Computed values

formula  space group  system  theory  mean Bader charge per atom for 4 N atoms lying 1.8 Å from the defect center [e]  mean Bader charge per atom for 2 Si atoms lying 2.9 Å from the defect center [e]  mean Bader charge per atom for 2 Si atoms lying 3.0 Å from the defect center [e]  net atomic charge from Bader analysis for one N atom 3.1 Å from the center of the defect [e]  mean Bader charge per atom for 4 Si atoms lying 3.1 Å from the defect center [e]  net atomic charge from Bader analysis for one N atom 3.3 Å from the center of the defect [e]
beta-Si3N4  P6_3/m  As-on-Si substitution (AsSi), in the q = +1 charge state  r2SCAN  -1.96  3.09  3.09  -2.31  3.09  -2.31